First-principles data

* WCr2Al2O12 in P-1: r2SCAN modulus of elasticity in shear 35 GPa, modulus of elasticity 77 GPa